First-principles data

wurtzite-type AlN with strontium substituted on 12.5% and germanium on 12.5% of the cation sites, stress-free, one quasi-random Al36Sr6Ge6N48 cell by r2SCAN+rVV10 (remark: this method missed its lab check) → optical dielectric constant normal to the c-axis 4.75, ion-clamped dielectric constant parallel to c 4.83
wurtzite-type AlN with lithium substituted on 12.5% and silicon on 25% of the cation sites, stress-free, one quasi-random Al30Si12Li6N48 cell by HSE (remark: the same calculation in r2SCAN+rVV10 missed its lab check) → optical dielectric constant normal to the c-axis 4.17, ion-clamped dielectric constant parallel to c 4.34
Ga-substituted wurtzite Zn0.67Mg0.33O (cation-site fraction 12.5%) with compensating cation vacancies (cation-site fraction 6.25%), stress-free, one quasi-random Zn23Mg16Ga6O48 cell by r²SCAN (remark: the same calculation in r2SCAN+rVV10 missed its lab check) → optical dielectric constant normal to the c-axis 3.47, ion-clamped dielectric constant parallel to c 3.53
wz-Ga0.75Sc0.25N with a cation-site In concentration of 16.7%, stress-free, one quasi-random Ga28Sc12In8N48 cell by r²SCAN (remark: the same calculation in r2SCAN+rVV10 missed its lab check) → optical dielectric constant normal to the c-axis 5.87, ion-clamped dielectric constant parallel to c 6.06